Computed values

Q: What does DFT (r2SCAN) give for the neutral Si vacancy (site 1 of 5) in ordered Sn1.5Si2.5Ge3C in P1 (32-atom simulation cell, with respect to the elemental phases)?
A: The ΔEf is 0.72 eV.

Task: estimate the DFT (r2SCAN) result for a neutral Rh vacancy in SrMgRh2Ge2 in P4mm (24-atom cell, from the pure elements).
Answer: ΔEf 1.94 eV